Simulation summary

Li4NF (I4_1/a, tetragonal), neutral nitrogen-site vacancy, 24 atoms per supercell, pure elements as reference by DFT-PBEsol -> defect formation energy 3.78 eV